TaSi2C3 (space group P3m1, trigonal) | DFT (PBEsol) | volume: 11.6 Å³/atom
SrSn2N2 (space group R-3m, rhombohedral) | vdW-DF2 (remark: without LO-TO splitting) | highest zone-center phonon frequency: 469 cm-1